Computed values

AM05 run on Mg₇Ti (space group No. 187) finished: magnetization M = 0.17 μ_B/atom
PBE run on HgMgNaNd (space group No. 216), +2% strain along the [001] axis, no transverse cell relaxation (remark: not the ground state) finished: magnetization M = 0.99 μ_B/atom
PBEsol run on Heusler GeMnNi₂, at 5 GPa finished: magnetization M = 0.93 μ_B/atom
PBEsol run on NiPd (space group No. 166) finished: magnetization M = 0.49 μ_B/atom
PBE run on CoFeSi₄ (space group No. 64) finished: magnetization M = 0.00 μ_B/atom
PBEsol run on AsMn₃Pt (space group No. 115) finished: magnetization M = 0.00 μ_B/atom
PBE run on AgGdPt₂Zn₂ (space group No. 44), (001) biaxial strain, ε∥ = +2.4%, ε⊥ = 0 finished: magnetization M = 1.19 μ_B/atom
r2SCAN run on Cd2Co3O5 (space group I-4m2) finished: magnetization M = 0.90 μ_B/atom
WC run on FeTaS4 (space group P-6m2), +4.5% biaxial strain in the (0001) plane finished: magnetization M = 0.28 μ_B/atom
PBEsol run on EuMn₄P₄Sc (space group No. 10), under uniaxial strain of +2.4% in the [010] direction finished: magnetization M = 1.41 μ_B/atom
vdW-DF-C09 run on AgCo₂Ni (space group No. 25) finished: magnetization M = 0.96 μ_B/atom
PBE run on CrNaS₂ (space group No. 166), in the unit cell of NaCrSe₂ finished: magnetization M = 0.75 μ_B/atom